hybrid DFT (HSE06) gives a neutral Ti-on-Ga antisite (site 1 of 2) in TiGa6 (P63/mmc) (28-atom host supercell, Ga-rich regime) (remark: doubtful: it includes the strain energy of another functional's geometry) a defect formation energy of 1.39 eV.
r2SCAN+SOC gives a Sc4Au3In(11-20) slab (R-3m) (12.0 Å thin film) an average DOS within approximately ±0.2 eV of the Fermi level of 0.739 states/eV per atom.